First-principles data

PET-OMat-S (machine-learned potential) gives GdCu2Ge2 in I4/mmm a G_VRH of 51.65 GPa, a Young's modulus (Voigt–Reuss–Hill average) of 131.4 GPa, an elastic tensor component C11 of 168.6 GPa, an elastic tensor component C12 of 40.78 GPa, an elastic tensor component C13 of 72.51 GPa and an elastic tensor component C33 of 156.8 GPa.
PET-MAD-S 1.6 (machine-learned potential) predicts that Na2BaBe2F8 in R-3m has a G_VRH of 16.81 GPa, a Young's modulus (Voigt–Reuss–Hill average) of 45.43 GPa, an elastic tensor component C11 of 86.78 GPa, an elastic tensor component C12 of 39.92 GPa, an elastic tensor component C13 of 35.32 GPa and an elastic tensor component C33 of 68.09 GPa.